Within rev-vdW-DF2, Sn4Cu (Ccce) is found to have a DOS within ~0.2 eV of E_F of 0.431 states/eV per atom.

The (11-20) face of In4AuPt (R-3m) (film thickness 9.3 Å) was studied in r²SCAN (remark: doubtful), where its DOS within ~0.2 eV of E_F equals 0.485 states/eV per atom.

Within PBEsol, the (100) surface of TaPt3 (Pmmn) (9.1 Å film) is found to have a DOS within ~0.2 eV of E_F of 0.585 states/eV per atom.

Within LDA, the (110) face of FeMnKAs2 (Cmme) (film thickness 7.3 Å) is found to have a DOS within ~0.2 eV of E_F of 0.759 states/eV per atom, a DOS spin polarization near E_F of -62.36 % and a maximum site-projected spin moment of 2.780 μ_B.

Within PBEsol, the (110) face of B2 TiRu (film thickness 12.9 Å) is found to have a DOS within ~0.2 eV of E_F of 0.623 states/eV per atom.

The (110) face of rock-salt nickel oxide (film thickness 8.6 Å) was studied in LDA (VWN) (remark: doubtful), where its DOS within ~0.2 eV of E_F equals 0.775 states/eV per atom.

The (100) face of NiTiGe2 (Pmn2_1) (film thickness 9.7 Å) was studied in LDA, where its DOS within ~0.2 eV of E_F equals 0.558 states/eV per atom.

The (11-20) face of scandium phosphide (ScP) (P6_3/mmc) (film thickness 9.2 Å) was studied in r²SCAN, where its DOS within ~0.2 eV of E_F equals 0.188 states/eV per atom.

The (110) face of HgY (Pm-3m) (film thickness 15.6 Å) was studied in optB88-vdW (remark: doubtful), where its DOS within ~0.2 eV of E_F equals 1.163 states/eV per atom.

Within rev-vdW-DF2, the (10-10) face of CuMn (R-3m) (film thickness 4.9 Å) (remark: doubtful) is found to have a DOS within ~0.2 eV of E_F of 1.374 states/eV per atom.

NbSSe (R3m) was studied in vdW-DF-cx, where its DOS within ~0.2 eV of E_F equals 0.891 states/eV per atom and its mean carrier speed at the Fermi energy equals 2.310 10⁵ m/s.

Within LDA, the (010) face of alpha-titanium monoxide (film thickness 6.1 Å) is found to have a DOS within ~0.2 eV of E_F of 0.416 states/eV per atom.

KHg2 (Imma) was studied in revPBE, where its DOS within ~0.2 eV of E_F equals 0.445 states/eV per atom.

Within rev-vdW-DF2, the (100) face of orthorhombic SnPd (film thickness 12.2 Å) (remark: doubtful) is found to have a DOS within ~0.2 eV of E_F of 0.374 states/eV per atom.

Within r²SCAN, NiPd2RuGe2 (P-4m2) is found to have a DOS within ~0.2 eV of E_F of 0.739 states/eV per atom.

Within LDA, the (100) face of ordered ZrSi1.5Ge0.5 (C2) (film thickness 4.5 Å) is found to have a DOS within ~0.2 eV of E_F of 0.597 states/eV per atom.

Within PBEsol, the (110) face of VTaC2 (P4/mmm) (film thickness 6.5 Å) is found to have a DOS within ~0.2 eV of E_F of 0.643 states/eV per atom.

The (001) face of MnP-type palladium monosilicide (film thickness 12.3 Å) was studied in WC, where its DOS within ~0.2 eV of E_F equals 0.438 states/eV per atom.

Within PBEsol, HfTiCu2Ge2 (I4mm) is found to have a DOS within ~0.2 eV of E_F of 0.328 states/eV per atom.

The (010) face of TiNi (P2_1/m) (film thickness 6.0 Å) was studied in PBEsol, where its DOS within ~0.2 eV of E_F equals 1.335 states/eV per atom.

anti-CdI2-type Ti2O (P-3m1) was studied in PBE, where its DOS within ~0.2 eV of E_F equals 0.360 states/eV per atom.

Within LDA, an atomically thin sheet of ordered Zr0.5Ti0.5Se2 (P2/m) (1 ML) (remark: doubtful) is found to have a DOS within ~0.2 eV of E_F of 0.168 states/eV per atom.

Within PBEsol, the (110) face of GaMg2Li (Fm-3m) (film thickness 9.2 Å) (remark: doubtful) is found to have a DOS within ~0.2 eV of E_F of 0.302 states/eV per atom.

Within vdW-DF, NiHI (P6_3/mmc) is found to have a DOS within ~0.2 eV of E_F of 0.582 states/eV per atom.